DFT results

| crystal | symmetry | case | method | remark | result |
|---|---|---|---|---|---|
| amorphous SiO2 film surface with an areal OH density of 4.1/nm² | - | (dimethylamino)dimethyl(octyl)silane adsorbed, cell footprint 2.90 nm² | r²SCAN+rVV10 | not checked against measurements; crowded by its periodic images; one patch of a glass that a learned potential made; the slab has a lower form | adsorption energy of the intact molecule, negative when bound -1.35 eV |
| coincidence interface of Ru(0001) with Al-terminated α-Al2O3(0001) | - | coincidence-site match of 3:1 surface cells, θ = 30°, Al2O3 strain -1.6%, -1.6% | r²SCAN | an idealized interface | shortest Ru-Al distance across the interface 2.56 Å; shortest Ru-O distance across the interface 2.45 Å |
| electron-induced loss of a singly charged chlorine cation from gas-phase GaCl2(NH2) leaving neutral GaCl(NH2) and 2 free electrons | - | - | ωB97M-V//ωB97X-D3(BJ) | not checked against measurements | reaction threshold energy from thermochemistry at 0 K 17.33 eV |
| dissociative ionization of gas-phase SnCl2Br by electron impact to give SnClBr⁺ + Cl + 2e⁻ | - | - | PBE0-D3(BJ)//ωB97X-D3(BJ) | not checked against measurements | reaction threshold energy from thermochemistry at 0 K 11.56 eV |
| CHCHC(ads) → CHC(ads) + CH(ads) on Ir(111) | - | - | RPBE//rev-vdW-DF2 | not checked against measurements | ΔE_r (each adsorbed species calculated separately) 0.01 eV |
| gaseous Nb(NMe2)5 | - | - | PBE0-D3(BJ) | - | molecular dipole 0.57 D; HOMO eigenvalue -5.45 eV; calculated frontier orbital energy gap 4.81 eV; zero-point vibrational correction 1075.5 kJ/mol; standard molar entropy S°_m(298 K) 668 J/(mol K); harmonic wavenumber of the strongest infrared band 2967 cm-1 |
| ordered Hf0.5Zr0.5O2 | Pc | H_i-H_i, polar orthorhombic phase, Hf and Zr in alternate (001) planes, charge -1, spin 1/2, about C1 symmetry, nucleus: Zr with 7 O at 2.06 to 2.33 Å and 1 H at 2.22 Å, 3.71 Å from the atom with the most spin | PBEsol on HSE06 geometries | not checked against measurements; this charge is never the stable one | e²qQ/h (⁹¹Zr) -19.4 MHz |
| TiN(111) bearing a full monolayer of O on the next N sites, one third of them capped with H, vs. amorphous SiO2 at 4.1 OH/nm² | - | initial uptake of (ethylcyclopentadienyl)(pyrrolyl)ruthenium with no inhibitor, under 10 Pa of precursor | transition-state theory on rev-vdW-DF2//r²SCAN+rVV10 (no better than guessing on published processes) | this method missed its lab check on sticking probabilities; first steps on ideal surfaces, not a film's selectivity; one patch of a glass that a learned potential made; the limits are for a further step that takes 1 s or no time; the slab has a lower form; this approach missed its lab check on selectivity; uptake on SiO2 is rough; uptake on oxidised TiN may be too high | lower limit of log10 of the uptake rate on oxidised TiN over that on SiO2 at 150 °C -10.8; upper bound on log10(r_ox-TiN/r_SiO2) at 150 °C -3.9 |
| amorphous TiO2 film surface with an areal OH density of 4.1/nm² | - | reaction O-H* + HfCpCl3 → O-HfCl3* + CpH (HfCpCl3 = trichloro(cyclopentadienyl)hafnium), cell footprint 1.46 nm² | r²SCAN+rVV10 | one patch of a glass that a learned potential made | transition-state Bader charge of the reacting H atom 0.41 e; transition-state Bader charge of the reacting Hf atom 2.52 e |
| Au5 cluster on freestanding monolayer MoS2 with one in 16 top S atoms missing | - | lowest-energy geometry found, no chemical reaction with the support | GGA-PBEsol | the same calculation in r2SCAN+rVV10 missed its lab check | E_f/atom, referenced to the bulk metal 0.93 eV; cluster binding energy per atom with respect to atoms in vacuum (> 0 if bound) 2.80 eV |
| isolated system of one neutral aluminum atom and one neutral bromine atom | - | lowest-energy electronic solution found, vs. two non-interacting atoms | scalar-relativistic MP2 | not checked against measurements | interatomic potential energy U(r) at r = 0.2 Å 8662.6 eV; interatomic potential energy U(r) at r = 0.25 Å 5420.1 eV; interatomic potential energy U(r) at r = 0.3 Å 3534.8 eV; interatomic potential energy U(r) at r = 0.35 Å 2399.0 eV; interatomic potential energy U(r) at r = 0.4 Å 1696.8 eV; interatomic potential energy U(r) at r = 0.45 Å 1245.6 eV |
| HfO2 (Pca2₁) | - | (101) film, ε_xx = ε_yy = +2%, lowest unconstrained switching pathway found, 32 f.u. switched | HSE06 on r²SCAN+rVV10 geometries | not checked against measurements | ΔE_sw (switching barrier) 57.0 meV per formula unit |
| aluminum nitride | - | Si_N, spin-polarized, total moment 2 μB at charge state +1 and 1 μB at charge state 0 | HSE | the carrier changes its orbital on the way; such barriers missed their lab check, and real ones can be far lower | nonradiative electron capture barrier in the Marcus approximation, charge state +1 before capture 2.13 eV; Marcus barrier for hole capture in charge state 0 0.72 eV |
| wurtzite-phase AlN(0001) layer between two palladium (111) contacts held at the same potential | - | 8-cation-layer film, fcc Pd electrodes strained to the film's lattice, monodomain, sharp interfaces | RPBE on r²SCAN+rVV10 geometries | not checked against measurements | internal electric field along the film normal (positive along the polarization) -2.1 MV/cm |
| silicon | - | Tl_Si, charge state -1 | r²SCAN | - | isotropic on-site force constant of Tl 9.9 eV/Å² |
| a-InGaZnO (In:Ga:Zn = 2:3:1) | - | O atom (of a hydroxyl; neighbours Ga at 2.05 Å (which has 5 O), Ga at 2.09 Å (6 O), In at 2.38 Å (5 O); H at 0.969 Å; 0.97 Å from the defect) at interstitial H (charge -1; as a hydroxyl; nearest metals Ga at 2.3 Å, Ga at 2.4 Å, Ga at 2.5 Å, In at 2.5 Å and In at 2.8 Å) | r²SCAN ΔSCF | a learned potential made the glass; it may ionize in a larger cell; metals trap two of the electrons, and in HSE06 such forms are almost never as stable as charge +1; without the cell's charged background, about 0.2 eV higher per unit of positive charge | ΔBE(O 1s) relative to the O mean in the defect-free film 0.49 eV |
| CuAu-I ordered In0.5Ga0.5As | - | V_As-V_In, In and Ga in alternate (001) planes (the real alloy is mostly random), charge 0, atom: In with 3 As at 2.57 to 2.60 Å, 3.1 Å from the defect | r²SCAN ΔSCF | such values missed their lab check, which had only other elements; one k-point can split like atoms by about 0.3 eV | initial-state contribution to the In 3d core-level shift relative to the perfect crystal 0.64 eV |
| GaAl7N8 | Cm | Hf on Ga's site, an ordered alloy | HSE | this method missed its lab check on levels | 0–0 transition energy for hole capture starting from charge state 0 4.82 eV; lattice relaxation energy for hole capture by the 0 charge state 1.07 eV; average phonon energy ⟨ħω⟩ for hole trapping at a defect of charge 0 74 meV; lower bound on the electron–phonon coupling strength (Huang–Rhys S) for hole capture at defect charge 0 14.4; classical activation barrier to radiationless hole capture at a centre of charge 0 3.30 eV; emission maximum assuming radiative hole capture by a center of charge 0 3.75 eV |
| the gas-phase ion-pair formation e⁻ + TeCl(NMe2) → TeCl⁻ + NMe2⁺ + e⁻ | - | - | r²SCAN-D4//ωB97X-D3(BJ) | not checked against measurements; a ground state's spin is unsure; the ion is taken intact, though it has a lower isomer | reaction threshold energy from thermochemistry at 0 K 8.16 eV |
| splitting of surface-bound SiH2N(CH3)2 into surface-bound N(CH3)2 and SiH2 on the Si-terminated (210) face of HfSi (b shortest, a longest) | - | - | optB88-vdW//rev-vdW-DF2 | not checked against measurements | ΔE_r (each adsorbed species calculated separately) 0.37 eV |
| a-InGaZnO (In:Ga:Zn = 4:2:3) | - | In atom (bonded to 6 O at 2.05 to 2.48 Å), quenched structure 6, no defects | HSE06 on r²SCAN geometries | such values missed their lab check, which had only other elements; a learned potential made the glass | quadrupole coupling constant C_Q of ¹¹⁵In -272 MHz |
| polar orthorhombic (Pca21) ZrO2 with Bi on 18.8% of the cation sites and compensating vacancies on 4.69% of the O sites | - | stress-free, one quasi-random Zr26Bi6O61 cell, single domain, axis 1 the long one and 3 along the polarization as counted from fluorite | HSE | not checked against measurements; a more distorted form of the stress-free polar phase is lower | piezoelectric strain coefficient d33,f of a laterally clamped film, along c -2.54 pm/V |
| cobalt | P6_3/mmc | free-standing [10-10] nanowire (d = 0.93 nm), 28-atom repeat unit, axial transport at 300 K | r²SCAN on rescaled PBEsol geometries | not checked against measurements | ballistic conductance 7.88 G₀; area-normalized ballistic conductance 0.881 ×10¹⁵ S/m²; (G_bal/A)/(G_bal/A)_bulk 0.856; electrical conductivity normalized to the bulk value for the same constant relaxation time 0.731; G↑/(G↑ + G↓) in the ballistic limit (↑ = majority spin) 57 % |
| aqueous [Ru(NO3)(OH)(H2O)4] complex | - | octahedral, singlet, ligand bound by 1 O; ligand, in any protonation state: nitrate | B3LYP-D4/C-PCM with no outer waters | - | highest ν_harm 3801 cm-1 |